{"compound": "calcium palladium germanide CaPd6Ge4", "space_group": "No. 187", "method": "r2SCAN meta-GGA", "C11 [GPa]": 203, "C12 [GPa]": 117, "C13 [GPa]": 117, "C33 [GPa]": 177, "C44 [GPa]": 54.9}
{"compound": "LaCu2SiP", "space_group": "No. 107", "method": "r2SCAN meta-GGA", "C11 [GPa]": 202, "C12 [GPa]": 54.4, "C13 [GPa]": 72.8, "C33 [GPa]": 179, "C44 [GPa]": 77.8, "C66 [GPa]": 57.9}
{"compound": "MnPt3 intermetallic", "space_group": "No. 139", "method": "r2SCAN meta-GGA", "C11 [GPa]": 307, "C12 [GPa]": 183, "C13 [GPa]": 179, "C33 [GPa]": 314, "C44 [GPa]": 111, "C66 [GPa]": 107}
{"compound": "C10H22O4SeSn2", "space_group": "No. 2", "method": "r2SCAN+rVV10", "C24 [GPa]": 0.5, "C25 [GPa]": -0.4, "C26 [GPa]": -1.1, "C34 [GPa]": 1.9, "C35 [GPa]": -0.8, "C36 [GPa]": -1.2}
{"compound": "In4B6O15", "space_group": "No. 146", "method": "r2SCAN meta-GGA", "C15 [GPa]": 1.7}
{"compound": "lanthanum cobalt germanide LaCo4Ge4", "space_group": "No. 87", "method": "r2SCAN meta-GGA", "C16 [GPa]": -21.6}
{"compound": "lanthanum manganese phosphide LaMn2P2", "space_group": "No. 139", "method": "r2SCAN meta-GGA", "C11 [GPa]": 155, "C12 [GPa]": 51.9, "C13 [GPa]": 48.0, "C33 [GPa]": 112, "C44 [GPa]": 30.5, "C66 [GPa]": 53.7}
{"compound": "palladium zinc selenide Pd5ZnSe", "space_group": "No. 123", "method": "r2SCAN meta-GGA", "C11 [GPa]": 207, "C12 [GPa]": 122, "C13 [GPa]": 130, "C33 [GPa]": 189, "C44 [GPa]": 64.9, "C66 [GPa]": 69.4}
{"compound": "Ruddlesden-Popper Sr3Mn2O7", "method": "r2SCAN+U", "C11 [GPa]": 293, "C12 [GPa]": 87.1, "C13 [GPa]": 84.9, "C33 [GPa]": 271, "C44 [GPa]": 84.6, "C66 [GPa]": 115}
{"compound": "Ti3WGa2 intermetallic", "space_group": "No. 123", "method": "r2SCAN meta-GGA", "C11 [GPa]": 202, "C12 [GPa]": 145, "C13 [GPa]": 107, "C33 [GPa]": 207, "C44 [GPa]": 84.1, "C66 [GPa]": 87.9}
{"compound": "LaYPt2 intermetallic", "space_group": "No. 38", "method": "r2SCAN meta-GGA", "C11 [GPa]": 132, "C12 [GPa]": 85.4, "C13 [GPa]": 92.7, "C22 [GPa]": 126, "C23 [GPa]": 68.2, "C33 [GPa]": 147}
{"compound": "La5Sn2Bi intermetallic", "space_group": "No. 140", "method": "r2SCAN meta-GGA", "C11 [GPa]": 84.1, "C12 [GPa]": 22.7, "C13 [GPa]": 30.2, "C33 [GPa]": 58.0, "C44 [GPa]": 27.5, "C66 [GPa]": 25.4}
{"compound": "Ni2Cu3Zn4 intermetallic", "space_group": "No. 12", "method": "r2SCAN meta-GGA", "C46 [GPa]": -10.8}
{"compound": "low-temperature chromium(III) iodide", "method": "r2SCAN+U+rVV10", "C15 [GPa]": -1.8}
{"compound": "Ba12Pt5Ag intermetallic", "space_group": "No. 12", "method": "r2SCAN+rVV10", "C46 [GPa]": -1.9}
{"compound": "bismuth gallium oxide BiGaO3", "space_group": "No. 26", "method": "r2SCAN meta-GGA", "C11 [GPa]": 226, "C12 [GPa]": 105, "C13 [GPa]": 86.3, "C22 [GPa]": 202, "C23 [GPa]": 39.3, "C33 [GPa]": 124}